Calculated properties

Crystal	Space group	System	Method	Remark	Result
cubic BaSrNb2O6	Fm-3m	-	PBEsol	-	density of states within about 0.4 eV of the Fermi energy 0.239 states/eV per atom
rhombohedral SnBiSbTe4	R3m	two-dimensional structure, 1 ML	HSE03	doubtful	EA 4.26 eV
tetragonal Hf3C2N	I4/mmm	neutral C vacancy (V_C), 30-atom simulation cell, with respect to the elemental phases	PBEsol	-	E_f 1.53 eV
Bi4Sb2Te9	C2/m	sheet, 2 layers	PBE+D3	-	EA 4.31 eV
L11 NiCu	R-3m	neutral Ni-on-Cu antisite, 32-atom cell	r²SCAN	doubtful: the cells may be in different spin or electronic states, so their differences needn't come from the stated change	spin polarization near EF -51.06 %; total magnetic moment per cell 7.022 Bohr magnetons; maximum site-projected spin moment 0.656 Bohr magnetons
trigonal MgCdTe2	P3m1	-	PBE	-	theoretical widest gap in the density of states around EF 1.243 eV; theoretical HOMO-LUMO energy gap ΔEHL 1.243 eV
Hf2CSi	Pmn21	(100) surface, 9.6 Å film	r²SCAN	-	density of states within about 0.2 eV of the Fermi energy 0.322 states/eV per atom
tetragonal lead titanate	P4mm	neutral O vacancy (V_O) (next to 1 Ti), 30-atom simulation cell, with respect to the elemental phases	LDA	doubtful: it includes the strain energy of another functional's geometry	E_f 5.31 eV
MoCoSi	F-43m	(110) surface, 9.8 Å film	PBEsol	doubtful: it includes the strain energy of another functional's geometry	surface energy γ 2.14 J/m^2
tantalum disilicide (TaSi2)	-	film with its surfaces parallel to the (0001) planes, approximately 9 Å thick, with Al on the outermost Si sites	revPBE	-	work function φ 4.06 eV
1T-rhodium ditelluride	-	(10-10) facet, d_slab = 10.2 Å	PBE	-	work function φ 4.65 eV
cristobalite-type germanium dioxide	P4_12_12	(001) facet, d_slab = 5.4 Å	HSE06@PBE	-	ionization potential 9.45 eV
In2Te2S	Cm	-	PBE	-	density of states within about 0.2 eV of the Fermi energy 0.078 states/eV per atom
monoclinic Ti2GeSi3	C2	neutral Si on the Ti site (Si_Ti) (next to 3 Ge and 7 Si), 36-atom simulation cell, with respect to the elemental phases	r²SCAN	doubtful: it includes the strain energy of another functional's geometry	E_f 4.74 eV
trigonal HfZrTaSe6	P312	two-dimensional structure, 1 ML	PBE+D3(BJ)	-	theoretical bandgap 0.00 eV
monoclinic Al2AsP	Cm	-	PBEsol	-	theoretical bandgap 1.64 eV
trigonal InGa2N3	P3m1	neutral N vacancy (V_N) (site 3 of 6), supercell of 36 atoms	PBEsol	-	average outward displacement of the defect's nearest neighbors -0.085 Å; largest displacement of a host atom 0.175 Å
magnesium titanate (MgTiO3)	-	Cl-on-O substitution (Cl_O) in a sheet, sublattice concentration 1/18	PBEsol	doubtful	ionization potential 2.52 eV
PtCoO2 delafossite	-	(11-20) facet, d_slab = 5.6 Å	PBEsol	-	density of states within about 0.2 eV of the Fermi energy 0.649 states/eV per atom
TiPS3	R-3	-	r²SCAN	doubtful	spin polarization near EF -76.07 %; maximum site-projected spin moment 0.744 Bohr magnetons
cubic PtSiS	P2_13	(001) facet, d_slab = 11.7 Å	vdW-DF-cx	-	EA 5.08 eV
K2BrI	P4/mmm	(110) surface, 14.8 Å film	PBE+rVV10L	doubtful: it includes the strain energy of another functional's geometry	surface energy γ 0.20 J/m^2
beta-NaFeO2-type magnesium silicon nitride	-	(010) facet, d_slab = 6.5 Å	LDA	-	EA 3.17 eV
cubic TaNb3	Fm-3m	(110) facet, d_slab = 7.0 Å	PBE	-	density of states within about 0.2 eV of the Fermi energy 1.394 states/eV per atom